RPBE on rescaled r2SCAN geometries predicts that an unsupported (100) film with a thickness of 1.82 nm, made of tantalum metal (Im-3m, no. 229) (11-layer slab) (remark: this method missed its lab check on elements' work functions) has a work function of 3.64 eV.

r2SCAN on r2SCAN+rVV10 geometries predicts that a surface O atom (bonded to Si, and to W of the adsorbate; 0.8 Å below the adsorbate-free surface's top heavy atom) beside reacted WF6 (split into F5W (on O) and F (on Si)) on dried amorphous SiO2, with strained, exposed Si and 1.4 free OH per nm² (coverage 0.69 per nm²) (remark: one small patch, and a learned potential made the glass; the surface is metastable, as it has a lower form; other products may be lower) has a ground-state Bader charge of O of -1.26 e and a net Bader charge of the core-ionized oxygen atom, core-hole charge included of -0.77 e.

DFT (r2SCAN) gives an In atom (bonded to 5 O and 1 H; to 5 O without the defect; 2.00 Å from the defect) at interstitial H (charge -1; as H on metal; nearest metals In at 1.8 Å, In at 2.0 Å, Ga at 2.8 Å, In at 3.0 Å and Ga at 3.7 Å) in In-Ga-O in the amorphous phase (In:Ga at. ratio 3:1) (remark: such values missed their lab check, which had only other elements; a learned potential made the glass; usually not the lowest form at this charge) a ¹¹⁵In nuclear quadrupole coupling constant (C_Q) of 277 MHz and a η (EFG) of 0.69.

r2SCAN ΔSCF on r2SCAN+rVV10 geometries predicts that a B atom (bonded to 3 Cl, and to O of the surface) of intact adsorbed BCl3 on surface-hydroxylated (0001) α-Al2O3 (areal density of bridging OH = 15.3 nm⁻²) (adsorbate coverage of 0.73 per nm²) (remark: not checked against measurements; a bond of the surface opens) has a B 1s binding energy shift relative to B bonded to 3 Cl in gas-phase BCl3 of -2.57 eV, an initial-state component of the B 1s binding energy shift with respect to B coordinated by 3 Cl atoms in gaseous BCl3 of -1.44 eV and a final-state component ΔE_final of the B 1s shift from B bonded to 3 Cl in BCl3 gas of -1.13 eV.

scalar-relativistic r2SCAN gives the O + Zr system (two neutral atoms in free space) (lowest-lying state found, classical elastic scattering, repulsive part of the interaction, O initially at rest, vs. Zr lab kinetic energy) (remark: not checked against measurements) an elastic stopping cross section at 670 eV of 432 eV Å², an elastic stopping cross section at 2011 eV of 810 eV Å², an elastic stopping cross section at 6702 eV of 1340 eV Å² and an elastic stopping cross section at 20106 eV of 1790 eV Å².

DFT (r2SCAN) predicts that an O atom (bonded to 3 In and 1 Zn; 2.62 Å from the defect) at an O vacancy holding one H (charge +1; as H on metal; the missing O was bonded to 3 In and 1 Ga; nearest metals In at 2.1 Å, Ga at 2.2 Å, In at 2.3 Å, In at 2.7 Å and Zn at 3.0 Å) in a-InGaZnO (In:Ga:Zn = 4:1:1) (remark: such values missed their lab check; a learned potential made the glass) has a ¹⁷O quadrupolar coupling constant C_Q of 3.11 MHz and a η (EFG) of 0.33.

HSE06 ΔSCF on r2SCAN geometries predicts that the vacancy-Si pair (V(Al)–Si(Al)) in 2H-aluminum nitride (charge -2, atom: Si with 4 N at 1.68 to 1.81 Å, part of the defect) (remark: such values missed their lab check; the frozen core may make Si's shifts 10 to 20% too large) has a Si 2p core-level shift with respect to Si_Al in the +1 charge state of -1.77 eV.

PBE0-D3(BJ)//ωB97X-D3(BJ) predicts that the gas-phase dissociative ionization e⁻ + Al(dmae) → Al + dmae⁺ (rearranged) + 2 e⁻ (dmae: 2-dimethylaminoethoxo) (remark: not checked against measurements) has a thermochemical threshold at 0 K of 10.06 eV.

HSEsol gives the Zn-Li pair (Zn(Ga)–Li(Zn)) in IGZO (P2/m, no. 10) (ordered cation distribution, stable (not metastable) configuration for each charge state) (remark: the supercell may bias an open shell's anisotropy; not checked against measurements) a rate of change of the formation energy with equibiaxial tensile strain in (001), charge +1, Fermi level at the top of the valence band of 9 meV/% and a strain sensitivity of the charged-state formation energy at the VBM, q = +1, uniaxial tensile stress along [100], signed per unit tensile strain of 0 meV/%.

hybrid DFT (HSE06) gives interstitial W in ordered Hf0.5Zr0.5O2 (P-1, no. 2) (atomically ordered alloy) a closest tungsten–oxygen distance, charge state +6 of 1.86 angstrom, a closest tungsten–oxygen distance, charge state +5 of 1.90 angstrom, a closest tungsten–oxygen distance, charge state +4 of 1.95 angstrom, a closest tungsten–oxygen distance, charge state +3 of 2.04 angstrom, a closest tungsten–oxygen distance, charge state +2 of 2.04 angstrom and a closest tungsten–oxygen distance, charge state +1 of 2.09 angstrom.

DD-RSH-CAM predicts that Se on O's site in HfO2 (Pca21) (on the 4a site with 3 Hf + 1 O neighbours at a mean 2.21 Å) (remark: this charge state isn't settled) has a closest selenium–hafnium distance, charge state -1 of 2.46 angstrom, a displacement of Se from the lattice site in charge state -1 of 0.45 angstrom, a closest selenium–hafnium distance, charge state -2 of 2.47 angstrom, a displacement of Se from the lattice site in charge state -2 of 0.42 angstrom, a closest selenium–hafnium distance, charge state -3 of 2.50 angstrom and a displacement of Se from the lattice site in charge state -3 of 0.46 angstrom.

a collision-limit estimate on PBE0-D3(BJ) predicts that the gas-phase reaction WCl5(OH) → WCl4(OH) + Cl (remark: not checked against measurements) has a log10(k∞,max/s⁻¹) at 200 °C of -6.1, a log10(k∞,max/s⁻¹) at 300 °C of -2.0 and a log10(k∞,max/s⁻¹) at 400 °C of 0.8.

scalar-relativistic r2SCAN predicts that the Si + Sb system (two neutral atoms in free space) (lowest electronic state found, relative to the separated-atom limit) (remark: not checked against measurements) has a V(r = 1.3 Å) of 34.25 eV, a V(r = 1.4 Å) of 22.46 eV, a V(r = 1.5 Å) of 14.09 eV, a V(r = 1.6 Å) of 8.163 eV, a V(r = 1.8 Å) of 1.199 eV and a V(r = 2 Å) of -1.783 eV.

PBEsol ΔSCF on r2SCAN+rVV10 geometries gives an F atom (bonded to I, and to Cu of the surface; F-I 2.01 Å, F-surface Cu 2.27 Å; one of 2 alike) of intact adsorbed IF5 on clean (111) surface of copper (adsorbate coverage of 1.14 per nm²) (remark: its lab check passed, but had no case like this; partly dissociated, with a bond stretched by over 18%) a F 1s BE (vs. EF, one-point calibration to experiment) of 683.69 eV.

rev-vdW-DF2//r2SCAN+rVV10 predicts that the reaction O-H* + MoO2Cl2 → O-MoO2Cl* + HCl (first ligand exchange) on hydroxylated monoclinic ZrO2(-111), with 4.5 bridging OH per nm² (1.33 nm² cell) (remark: r2SCAN+rVV10 missed its lab check on barriers) has an activation energy from the adsorbed state of 0.45 eV, an ETS − E(separated reactants) of -1.69 eV, an Eb,rev referenced to the adsorbed products of 0.33 eV and a max(Ej − Ei) over all states i and later states j of the reaction path, including the desorbed state of 0.47 eV.

rev-vdW-DF2 gives the reaction AlCl3* → AlCl2* + Cl* on Al/Ni-terminated NiAl(110) precovered with 7.5 Cl per nm² (0.94 nm² surface supercell) (remark: this method missed its lab check on clean surfaces' barriers; the barrier may be too high, as the path starts above the reactants' lowest state; the saddle has no imaginary mode on a rigid slab; any barrier to entering the layer is left out) an ETS − E(gas-phase reactant) of 0.30 eV.

HSE06 on r2SCAN geometries gives an O atom (bonded to 3 In at 2.03 to 2.13 Å) (the highest in coupling of 3 such) in amorphous In2O3 (defect-free, quenched sample 4) (remark: such values missed their lab check; a learned potential made the glass) a ¹⁷O quadrupolar coupling constant C_Q of 6.26 MHz.

DFT (r2SCAN) predicts that V_N in a TiN(001)/a-SiO2/TiN(001) stack with 1.7 extra O atoms per nm² (electrode surface layer at interface 1, local coordination 5×Ti, areal concentration 8.6×10¹³ cm⁻²) (remark: one site in one model) has a minimum Ti–Ti separation across the vacancy of 3.07 angstrom.

ωB97M-V//ωB97X-D3(BJ) predicts that CHBr2⁻(g) → CHBr⁻(g) + Br(g) (remark: not checked against measurements) has a D(0 K) of 3.17 eV.

B2GP-PLYP-D3(BJ)//ωB97X-D3(BJ) gives dissociative electron attachment to gas-phase SiCl3 yielding Cl⁻ and SiCl2 (remark: not checked against measurements) a thermochemical threshold at 0 K of -0.67 eV.

r2SCAN+rVV10 predicts that tetragonal (P42/nmc) Hf0.5Zr0.5O2 with Gd on 3.12% of the cation sites and F on 1.56% of the anion sites (stress-free, one quasi-random Zr16Hf15GdO63F cell) (remark: not checked against measurements) has a bulk modulus (Voigt–Reuss–Hill average) of 193 GPa and a shear modulus (Voigt–Reuss–Hill average) of 71 GPa.

LAK on r2SCAN geometries predicts that a Ga atom (bonded to 4 O; 3.25 Å from the defect) at interstitial H (charge -1; as H on metal; nearest metals In at 1.7 Å, Zn at 2.8 Å, In at 3.1 Å, Ga at 3.2 Å and Ga at 3.2 Å) in amorphous In-Ga-Zn oxide (In:Ga:Zn = 3:2:1) (remark: such values missed their lab check; a learned potential made the glass; usually not the lowest form at this charge) has a C_Q (e²qQ/h) of ⁷¹Ga of -10.1 MHz.

r2SCAN+rVV10 on rescaled r2SCAN geometries gives the bound P–vacancy pair, with the vacancy on the Al site, in copper dialuminide (I4/mcm, no. 140) (remark: not checked against measurements) a log₁₀(N_vac/N_host) for a trapped P fraction of 0.5 at T = 100 °C of -27.6, a log₁₀(N_vac/N_host) for a trapped P fraction of 0.5 at T = 400 °C of -15.4 and a log₁₀(N_vac/N_host) for a trapped P fraction of 0.5 at T = 800 °C of -9.8.

DFT (r2SCAN) gives the Ga-Al pair (Ga(i)–Al(Ga)) in β-gallia (charge +3, on the Ga site with 4 O at 1.84 to 1.87 Å, atom: O with 1 Al at 1.84 Å and 3 Ga at 1.85 to 2.16 Å, 1.7 Å from the defect) a ground-state Bader charge of O of -1.42 e and a shift in the QTAIM atomic charge of O from its value in the defect-free crystal of -0.11 e.

r2SCAN+rVV10 gives the nonpolar Pbcn phase of HfO2 with 6.25% of the cations replaced by Al, 3.12% by Ce and 1.56% of the O atoms removed for charge neutrality (unstressed, disorder represented by a single Hf29Al2CeO63 quasirandom cell) (remark: not checked against measurements) a shortest axis of the pseudocubic unit cell of 4.951 angstrom, a length of the middle pseudocubic axis of 5.152 angstrom and a largest pseudocubic lattice parameter of 5.592 angstrom.

r2SCAN+rVV10 gives the reaction [C4H7O]* + Hf(NEtMe)4 → NEtMe* + [C4H7O]Hf(NEtMe)3* (Hf(NEtMe)4 = tetrakis(ethylmethylamido)hafnium) at a full inhibitor layer of butanal (bound by butanal → C4H7O* + ½ H2; 3.8 per nm²), less one molecule per cell, on bare Ru(0001) (1.57 nm² cell) a net Bader charge of the reacting Ru atom at the TS of 0.22 e, a net Bader charge of the reacting O atom at the TS of -1.24 e, a net Bader charge of the reacting Hf atom at the TS of 2.45 e and a net Bader charge of the reacting N atom at the TS of -1.10 e.

DFT (r2SCAN) gives CoSi2 (Fm-3m) (fluorite-type structure, in tension along [221], other stresses relaxed) a true stress at 12.5% tensile strain of 18.6 GPa.

DFT (LDA) gives nonpolar orthorhombic Pbcn HfO2 co-doped with 12.5% Ta on the cation sublattice and 6.25% N on the anion sublattice (unstressed, disorder represented by a single Hf28Ta4O60N4 quasirandom cell) (remark: not checked against measurements) a shortest axis of the pseudocubic unit cell of 4.867 angstrom, a length of the middle pseudocubic axis of 5.131 angstrom and a largest pseudocubic lattice parameter of 5.644 angstrom.

ωB97M-V//r2SCAN+rVV10 gives Hf(OMe)4 adsorbed on Si(100)-(2×1), with one OH and one H on each dimer, and every OH on the same side of the row (coverage 0.85 per nm², intact) (remark: not checked against measurements; counts from the monomer, though the vapour can be largely dimers) a ΔE_ads (negative means binding) of -1.27 eV.

HSE06-D3(BJ)//r2SCAN+rVV10 predicts that the reaction O-H* + SiMe3(NMe2) → O-SiMe3* + HNMe2 (SiMe3(NMe2) = (dimethylamino)trimethylsilane) on hydroxylated (0001) face of hexagonal wurtzite ZnO with OH in bridging positions at 5.6 groups per nm² (1.08 nm² surface unit cell) (remark: r2SCAN+rVV10 missed its lab check on barriers; a lower path may exist; includes a rearrangement of the surface; the polar slab has an unscreened field) has an activation barrier from the adsorbed state of 0.94 eV.

transition-state theory on PBE0-D3(BJ) predicts that the gas-phase reaction V(NEt2)4 + H2O → V(NEt2)3(OH) + HNEt2 (remark: not checked against measurements; the barrier from the reactants' complex may be much higher) has a log10 of the pseudo-first-order rate constant in s⁻¹ at 100 Pa of co-reactant and 200 °C of -2.3, a log10 of the pseudo-first-order rate constant in s⁻¹ at 100 Pa of co-reactant and 300 °C of -1.6 and a log10 of the pseudo-first-order rate constant in s⁻¹ at 100 Pa of co-reactant and 400 °C of -1.1.

CCSD(T)//ωB97X-D3(BJ) predicts that the gas-phase ion-pair formation e⁻ + i-C4H10 → tBu⁺ + H⁻ + e⁻ (parent molecule: isobutane) (remark: not checked against measurements) has a thermochemical threshold at 0 K of 10.18 eV.